When a W₃MoSe₄S₄(0001) slab [#187] (top layer Se, then Mo, from the bulk band edges) is calculated with r²SCAN+rVV10, the VBM depth below vacuum is 5.19 eV. We ran HSE06 on the (110) surface of Zn(BF₄)₂ (zinc fluoroborate) [#15] (top layer F, then B, from the bulk band edges) and found that its VBM depth below vacuum is 12.06 eV. We ran HSE06 on an YMoN₃(001) slab [#15] (top layer N, then 2 N, from the bulk band edges) and found that its VBM depth below vacuum is 7.29 eV. We ran HSE06 on the (12-1) surface of Ba₅SiO₄Br₆ (barium bromosilicate) [#15] (top layer Si, then BaOBr₂, from the bulk band edges) and found that its VBM depth below vacuum is 6.24 eV. We ran HSE06 on the (210) surface of SrAl4O7 [Pmn21] (ending in O over Al, from the bulk band edges) and found that its VBM depth below vacuum is 9.93 eV. When a Pr₂Mn₃Sb₄S₁₂(001) slab [#2] (top layer Mn, then S (out of SbS) and SbS, from the bulk band edges) is calculated with r²SCAN (remark: 4f levels left out), the VBM depth below vacuum is 4.55 eV. We ran r²SCAN on the (010) surface of Ba2V2O7 [C2/m] (ending in Ba over 2 O, from the bulk band edges) and found that its VBM depth below vacuum is 5.14 eV. When the (010) surface of Ca3Fe4V6O24 [P-1] (ending in O over FeO2, from the bulk band edges) is calculated with r²SCAN+U, the VBM depth below vacuum is 7.29 eV. We ran HSE06 on the (10-4) surface of ReO₂F₃ (rhenium dioxide trifluoride) [#14] (top layer OF (out of ReO₂F₂), then ReOF (out of ReO₂F₂) and F, from the bulk band edges) and found that its VBM depth below vacuum is 10.39 eV. When the (110) surface of Sr2MnTe2F2 [P-4m2] (ending in Sr2Te2 over MnF2, from the bulk band edges) is calculated with r²SCAN, the VBM depth below vacuum is 4.81 eV. When the (010) surface of GeF₂ (germanium difluoride) [#19] (top layer a half-occupied layer of Ge, then F, F, F, F, 2 Ge and F, from the bulk band edges) is calculated with HSE06, the VBM depth below vacuum is 7.03 eV. When a zincblende indium(III) phosphide(100) slab [#216] (top layer a half-occupied layer of In, then P, from the bulk band edges) is calculated with HSE06, the VBM depth below vacuum is 5.10 eV. As measured, it has an ionisation energy of 5.65 eV ((100) face, cleaned and annealed surface, UV photoemission). We ran HSE06 on a double perovskite Ba₂InSbO₆(100) slab (top layer InSbO₄, then O, from the bulk band edges) and found that its VBM depth below vacuum is 6.64 eV. When a BaCaO₂(101) slab [#62] (top layer Ba, then O and Ba, from the bulk band edges) is calculated with HSE06, the VBM depth below vacuum is 3.10 eV. We ran HSE06 on the (101) surface of LiVO(PO4) [Pnma] (ending in O over half a plane of Li and VO2, from the bulk band edges) and found that its VBM depth below vacuum is 7.09 eV. When a GdTa₃O₉(10-2) slab [#11] (top layer 2 O, then 2 O and O, from the bulk band edges) is calculated with r²SCAN, the VBM depth below vacuum is 7.88 eV. We ran HSE06 on the (10-1) surface of Bi2InS4Cl [C2/m] (ending in S over S and Bi, from the bulk band edges) and found that its VBM depth below vacuum is 7.10 eV. We ran r²SCAN+rVV10 on a BaCaMnTe₃(100) slab [#63] (top layer BaCaMnTe₃, then BaCaMnTe₃, from the bulk band edges) and found that its VBM depth below vacuum is 4.78 eV. When the (100) surface of ScAlN2 [Pmc21] (ending in AlN over ScN, from the bulk band edges) is calculated with HSE06, the VBM depth below vacuum is 6.79 eV. When the (001) surface of Ca2Bi [I4/mmm] (ending in Ca over Bi, from the bulk band edges) is calculated with HSE06, the VBM depth below vacuum is 2.83 eV. When a Ba₂LaFe₃O₉(10-11) slab [#164] (top layer a half-occupied layer of FeO₂, then BaO, from the bulk band edges) is calculated with r²SCAN, the VBM depth below vacuum is 4.54 eV. When a La₂MoN₄(011) slab [#14] (top layer N, then N and LaN, from the bulk band edges) is calculated with HSE06, the VBM depth below vacuum is 4.43 eV. When a Ca₂RhNbO₆(001) slab [#14] (top layer 2 O, then RhNb, from the bulk band edges) is calculated with r²SCAN, the VBM depth below vacuum is 5.26 eV. We ran r²SCAN on a Ba₃Si₄P₆(10-1) slab [#11] (top layer a half-occupied layer of Ba, then Si, from the bulk band edges) and found that its VBM depth below vacuum is 2.72 eV. When a La₂SiO₄Se(010) slab [#57] (top layer La, then 2 O, from the bulk band edges) is calculated with r²SCAN, the VBM depth below vacuum is 4.10 eV. When a Cd₂GeAs₄(100) slab [#62] (top layer As, then Cd₂As, from the bulk band edges) is calculated with r²SCAN, the VBM depth below vacuum is 4.90 eV. When a MnSn₄Te₅(110) slab [#79] (top layer Sn, then Te, from the bulk band edges) is calculated with r²SCAN+rVV10, the VBM depth below vacuum is 4.22 eV. We ran r²SCAN on a wurtzstannite Cu₂HgGeS₄(110) slab (top layer HgS, then CuS, from the bulk band edges) and found that its VBM depth below vacuum is 4.92 eV. We ran r²SCAN+rVV10 on the (001) surface of NiPSe₃ (nickel phosphorus triselenide) [#12] (top layer 3 Se, then P, from the bulk band edges) and found that its VBM depth below vacuum is 5.67 eV. We ran r²SCAN on the (110) surface of SrB₄O₇ (strontium tetraborate) [#31] (top layer SrO, then O, from the bulk band edges) and found that its VBM depth below vacuum is 6.57 eV. When the (001) surface of K4ThMo4O16 [I41/a] (ending in 2 O over 2 O and 4 O, from the bulk band edges) is calculated with HSE06, the VBM depth below vacuum is 8.43 eV. When the (001) surface of steedeite (NaMn₂H₂Si₃BO₁₁) (top layer H (out of NaH), then O, B, O, HO, O, O, Na (out of NaH), Si, Si and O, from the bulk band edges) is calculated with HSE06, the VBM depth below vacuum is 7.18 eV.